Simulation summary

RPBE run on lone Cu adatom on the Ta-alloyed Co(0001) surface, with Ta in 25% of top-layer sites (remark: the added element's arrangement is assumed) finished: shortest distance to an Co atom at the most stable adsorption site = 2.43 Å, adatom z coordinate at its ground-state site, with the clean surface's topmost atom at z = 0 = 1.75 Å, Bader charge at the preferred adsorption site = -0.04 e, abs(ms) of the adatom from Hirshfeld partitioning, lowest-energy adsorption site = 0.05 Bohr magnetons